First-principles data

We ran DFT-r2SCAN on Mg3Pt (P6_3cm) and found that its states at the Fermi level per eV per atom of its element (Pt 5d) is 0.16.

When GdZn3 (Cmcm) is calculated with DFT-r2SCAN, the volume is 18.3 Å³ per atom.

When Ag5Cu2F12 (Cm) is calculated with r2SCAN+U, the magnetic moment is 0.00 μB per atom.

When RbNa2AsS4 (I-42m) is calculated with r2SCAN+rVV10, the energy above hull is 8 meV/atom, the cohesive energy is 3.28 eV/atom and the density is 2.64 g/cm³.

When Ta2CSe2 (P-3m1) is calculated with DFT-HSE06, the computed band gap with spin-orbit coupling is 0.00 eV.

We ran DFT-r2SCAN on Ni3Zn (Cmmm) and found that its unscreened plasma energy of free electrons is 5.86 eV, its least unscreened plasma energy over polarisations is 5.17 eV, its plasmonic quality −ε1/ε2 at 633 nm is 0.56, its sunlight absorbed by an opaque piece is 31 %, its daylight through a 10 nm film is 24 % and its width of hyperbolic range is 0.00 eV.

We ran r2SCAN+rVV10 on CuAuTe2 (I-42d) and found that its interband ε2 (0.5 eV) is 44, its interband ε2 (0.75 eV) is 25, its interband ε2 (1 eV) is 15, its interband ε2 (1.25 eV) is 7.2, its interband ε2 (1.5 eV) is 4.1 and its interband ε2 (2 eV) is 1.5.

We ran DFT-r2SCAN on Ti4PdBi2 (I4/mcm) and found that its electrons per atom (filled shells, Ti 3d) is 2.9, its band centre from the Fermi level (filled shells, Ti 3d) is -1.62 eV, its electrons per atom (filled shells, Pd 4d) is 9.1, its band centre from the Fermi level (filled shells, Pd 4d) is -4.28 eV, its electrons per atom (filled shells, Bi 6s) is 1.7 and its band centre from the Fermi level (filled shells, Bi 6s) is -11.47 eV.

We ran r2SCAN+rVV10 on C12H8Cl2N2 (P2_1/c) and found that its electron mass (along b) is 3.5 m_e and its electron mass (at 8° from a) is 5.5 m_e.

When Sr2Ir3AuGe4 (P-4m2) is calculated with DFT-r2SCAN, the states at Fermi level with spin-orbit coupling is 0.59 per eV per atom.

We ran DFT-r2SCAN on Na2HfSe2S (C2/m) and found that its mean Bader charge (Na) is 0.86 e, its mean Bader charge (Hf) is 2.20 e, its mean Bader charge (Se) is -1.29 e and its mean Bader charge (S) is -1.34 e.

We ran DFT-r2SCAN on PuNiAs (P6_3/mmc) and found that its formation energy is -0.98 eV per atom.

We ran DFT-r2SCAN on Hf7Co2As2 (Imm2) and found that its mean interband ε2 from 800 to 2500 nm is 29.

We ran r2SCAN with spin–orbit coupling on Y6MgSi2Se14 (P3) and found that its valence spin splitting is 32 meV, its valence spin splitting coefficient α is 0.29 eV Å and its conduction spin splitting is 0.00 meV.

We ran DFT-r2SCAN on La3Al5S12 (Ia-3d) and found that its mean Bader charge (La) is 1.97 e, its mean Bader charge (Al) is 2.36 e and its mean Bader charge (S) is -1.48 e.

We ran r2SCAN+rVV10 on Sr5P8 (C2/m) and found that its elastic constant (C44) is 37.2 GPa, its elastic constant (C55) is 41.2 GPa, its elastic constant (C66) is 35.2 GPa, its elastic constant (C15) is -6.2 GPa, its elastic constant (C25) is 12.0 GPa and its elastic constant (C35) is 0.9 GPa.

We ran DFT-r2SCAN on LaFe2SiP (I4mm) and found that its field gradient Vzz (Si) is 4.44 ×10²¹ V/m², its field gradient's asymmetry (Si) is 0.10, its field gradient Vzz (P) is 5.03 ×10²¹ V/m² and its field gradient's asymmetry (P) is 0.17.

When BaYCuFeO5 (P4mm) is calculated with r2SCAN+U, the formation energy is -2.49 eV per atom.

We ran DFT-r2SCAN on TaIrSi (Pnma) (remark: metallic, and in good metals electrons carry most of the heat) and found that its bulk over shear modulus is 2.00, its longitudinal sound speed is 5.54 km/s, its transverse sound speed is 3.03 km/s, its mean sound speed is 3.38 km/s, its Debye temperature is 411 K and its minimum lattice thermal conductivity is 1.1 W/(m K).

When Na2NiCl2F2 (C2/m) is calculated with r2SCAN+U, the nearest neighbours (Ni–F) is 1.95 Å, the nearest neighbours (Na–F) is 2.23 Å and the nearest neighbours (Ni–Cl) is 2.46 Å.

We ran DFT-r2SCAN on Li2SrSiS4 (I-42m) and found that its hole mass (in the ab plane) is 0.80 m_e and its hole mass (along c) is 1.2 m_e.

When YCuGa (Pnma) is calculated with DFT-r2SCAN, the electrons per atom (filled shells, Y 4d) is 2.1, the band centre from the Fermi level (filled shells, Y 4d) is -2.29 eV, the electrons per atom (filled shells, Cu 3d) is 9.7, the band centre from the Fermi level (filled shells, Cu 3d) is -3.21 eV, the electrons per atom (filled shells, Ga 4s) is 1.2 and the band centre from the Fermi level (filled shells, Ga 4s) is -6.46 eV.

We ran DFT-r2SCAN on La2AgGa4Al3 (P-4m2) and found that its plasma frequency is 3.33 eV, its rms Fermi velocity is 5.69 ×10⁵ m/s, its resistivity times mean free path is 28.1 ×10⁻¹⁶ Ω m², its lowest plasma frequency is 2.05 eV, its highest plasma frequency is 3.82 eV and its resistivity times mean free path along best axis is 22.5 ×10⁻¹⁶ Ω m².

We ran r2SCAN+U on CoMnPa2O8 (I-4) and found that its energy above hull is 113 meV/atom, its density is 8.00 g/cm³ and its formation energy with spin-orbit coupling is -2.909 eV/atom.

We ran DFT-r2SCAN on Zr3Fe4Si4 (Immm) and found that its magnetic moment is 0.00 μB per atom.

We ran DFT-r2SCAN on Y3Co2Ni (P4/mmm) and found that its plasma frequency is 4.40 eV, its rms Fermi velocity is 5.83 ×10⁵ m/s, its resistivity times mean free path is 15.8 ×10⁻¹⁶ Ω m², its lowest plasma frequency is 4.23 eV, its highest plasma frequency is 4.49 eV and its resistivity times mean free path along best axis is 14.6 ×10⁻¹⁶ Ω m².

We ran r2SCAN+U on K2VF5·H2O (C2/c) and found that its gap slope with pressure is -15.1 meV/GPa, its computed gap slope with log volume is 0.44 eV, its computed least direct gap slope with log volume is 0.44 eV, its log moment slope with log volume is 0.01 and its hydrostatic bulk modulus is 28.9 GPa.

We ran DFT-r2SCAN on ZrAu6In (Pmm2) and found that its unscreened plasma energy of free electrons is 4.20 eV, its least unscreened plasma energy over polarisations is 3.74 eV, its lowest plasmon is 11.42 eV, its plasmonic quality −ε1/ε2 at 633 nm is 0.06, its sunlight absorbed by an opaque piece is 38 % and its daylight through a 10 nm film is 23 %.

When Ca3CdON2 (P4/mmm) is calculated with DFT-r2SCAN, the electron effective mass is 0.79 electron masses.

When KCN (R3m) is calculated with r2SCAN with spin–orbit coupling, the valence spin splitting is 0.00 meV and the conduction spin splitting is 0.00 meV.

We ran DFT-r2SCAN on SrPtGeSi2 (I4mm) and found that its mean interband ε2 from 800 to 2500 nm is 39.

We ran r2SCAN+U shifted to the HSE06 gap on TiVO3 (R-3) and found that its refractive index at long wavelengths is 2.80, its electronic permittivity is 7.82, its refractive index at 589 nm is 4.30, its birefringence at long wavelengths is 0.113, its birefringence at 589 nm is 1.233 and its onset of direct absorption at 1 per μm is 1.91 eV.